First-principles data

## aqueous cleavage of the Si-Si bond of SiF-Si under the dimer of a nine-atom cage cut from Si(100) and capped with H (a cluster model of silicon) by water, in pure water, 3 extra waters treated explicitly, associative pathway other than the most favorable one found
PBE0-D3(BJ)/SMD//B3LYP-D4 results
remark: this method missed its lab check; rough, as a constrained structure stands in for a saddle
Gibbs energy of activation at 25 °C taken as the largest increase from the reactants or any preceding minimum: 95.0 kJ mol⁻¹

## cleavage of the Hf–O bond by HF in water for the HfF₃-OHf(OH)₃ cluster model of HfO₂, 3 additional explicit waters, etchant concentration 1 mol L⁻¹, via initial coordination of the entering ligand to the metal, not the lowest route located
r2SCAN-D4/SMD//B3LYP-D4 results
remark: this method missed its lab check; the metal has fewer neighbors than in many solids, so may react far more easily than its film; the metal may hold too few waters; ωB97M-V's barriers on metals are below measured ones; forms with a further bridge, which can be much lower, were left out
Gibbs energy of activation at 25 °C taken as the largest increase from the reactants or any preceding minimum: 59.7 kJ mol⁻¹

## reaction of the silicon oxynitride model cluster Si(OSiH₃)(NH₂)₂-NHSiH₃ with H₃PO₄ and H₃O⁺ in water to break the Si–N bond, with 3 extra water molecules treated explicitly, 1 mol L⁻¹ preassembled etchant, via an associative pathway
PBE0-D3(BJ)/SMD//B3LYP-D4 results
remark: this method missed its lab check; probably overstates the barrier, as another protonated group would leave first; ωB97M-V's Si-N barriers are far below those from measured etch rates
Gibbs energy of activation at 25 °C taken as the largest increase from the reactants or any preceding minimum: 39.2 kJ mol⁻¹
decadic logarithm of the Eyring–Polanyi rate per bond in s⁻¹ at 25 °C with the pre-formed etchant complex at 1 mol dm⁻³: 5.9

## aqueous cleavage of the Si-Si bond of SiH(OH)-Si on an edge of a ten-atom cage cut from silicon and capped with H, as on a (100) face (a cluster model of silicon) by acid hydrolysis with H3O⁺, 3 extra explicit H2O, [etchant] = 1 M, direct route, no adduct
PBE0-D3(BJ)/SMD//B3LYP-D4 results
remark: this method missed its lab check; probably too high, as the hydronium must stay beside the bond
Gibbs energy of activation at 25 °C taken as the largest increase from the reactants or any preceding minimum: 133.6 kJ mol⁻¹
common logarithm of the transition-state theory (TST) rate per bond per second in 1 molar etchant at 25 °C: -10.6

## aqueous cleavage of the Si-H bond of SiH(NH2)2-H (a cluster model of hydrogen-rich nitride or polysilazane) by water, associative reaction in pure water with 3 more waters included explicitly
DLPNO-CCSD(T)/CBS//B3LYP-D4 plus ωB97M-V/SMD solvation results
remark: this method missed its lab check; another path, with a much lower barrier, may be taken instead
Gibbs energy of activation at 25 °C taken as the largest increase from the reactants or any preceding minimum: 79.2 kJ mol⁻¹
decadic logarithm of the Eyring–Polanyi rate per bond in s⁻¹ at 25 °C in neat water: -1.1

## OH⁻-induced Ge-H bond rupture in the GeH₂(SiH₃)-H cluster of SiGe, with N(CH₃)₄⁺, in water, 3 extra explicit H2O, [preassociated etchant] = 1 M, direct route, no adduct
LC-ωPBE-D3(BJ)/SMD//B3LYP-D4 results
remark: this method missed its lab check; rough, as its top isn't a saddle; ωB97M-V's barriers for Ge and SiGe are far above those from measured etch rates
Gibbs energy of activation at 25 °C taken as the largest increase from the reactants or any preceding minimum: 119.3 kJ mol⁻¹
decadic logarithm of the Eyring–Polanyi rate per bond in s⁻¹ at 25 °C with the pre-formed etchant complex at 1 mol dm⁻³: -8.1

## aqueous-phase Si–N bond breaking by H₃PO₄ in silicon nitride modeled by the Si(NH₂)₃-NH₂ cluster, 6 extra explicit H2O, [etchant] = 1 M, associative pathway
LC-ωPBE-D3(BJ)/SMD//B3LYP-D4 results
remark: this method missed its lab check; ωB97M-V's Si-N barriers are far below those from measured etch rates
Gibbs energy of activation at 25 °C taken as the largest increase from the reactants or any preceding minimum: 48.0 kJ mol⁻¹
common logarithm of the transition-state theory (TST) rate per bond per second in 1 molar etchant at 25 °C: 4.4

## Si-N bond breaking by H2O (aqueous, Si3N4 cluster model SiF₃-NHSiH₃), associative reaction in pure water with 2 more waters included explicitly
PBE0-D3(BJ)/SMD//B3LYP-D4 results
remark: this method missed its lab check; ωB97M-V's Si-N barriers are far below those from measured etch rates
Gibbs energy of activation at 25 °C taken as the largest increase from the reactants or any preceding minimum: 48.9 kJ mol⁻¹
decadic logarithm of the Eyring–Polanyi rate per bond in s⁻¹ at 25 °C in neat water: 4.2